Computed values

| crystal | system | method | remark | magnetic moment of Be [μB] | distance from Be to its nearest atom [Å] |
|---|---|---|---|---|---|
| Be on W's site in amorphous W2C | mean over sites | r²SCAN | a learned potential made the glass | 0 | 1.93 |